Calculated properties

Within r2SCAN meta-GGA, AgAu3Sn2 (Cmcm) is found to have a mean net atomic charge of Ag from Bader analysis of 0.20 e, a mean net atomic charge of Au from Bader analysis of -0.57 e and a mean net atomic charge of Sn from Bader analysis of 0.76 e.